Simulation summary

Within rev-vdW-DF2//r2SCAN+rVV10, nitrogen adatom on amorphous InGaZnO4 with a surface OH density of 6.9 per nm² (0.86/nm² coverage) (remark: not checked against measurements; one small patch, and a learned potential made the glass; the surface is metastable, as it has a lower form; a bond of the surface opens) is found to have an adsorption energy, defined as E(adsorbate/surface) − E(surface) − E(free adsorbate) of -2.16 eV and an adsorption energy per half N2 molecule consumed, free N2 as reference of 3.00 eV.